Calculated properties

MGGAC gives the neutral V_Sc defect (next to 2 As and 4 Te) in AsSc4Te4 (space group C2/m) (27-atom host supercell) a DOS within ~0.4 eV of EF of 0.050 states/eV per atom. DFT-r2SCAN predicts that the neutral V_Ga defect in GaPtSc (space group P-6m2) (36-atom host supercell) (remark: doubtful: the cells may differ in a second way, such as a distortion that only some of them made, so their differences needn't come from the stated change) has a DOS within ~0.4 eV of EF of 0.541 states/eV per atom. r2SCAN+SOC gives the Ge_C defect in AlC2Ta3 MAX phase (substituted fraction x = 1/16) a DOS within ~0.4 eV of EF of 0.206 states/eV per atom. DFT-PBEsol predicts that AlRh3 (space group Pmmn) has a DOS within ~0.4 eV of EF of 0.993 states/eV per atom.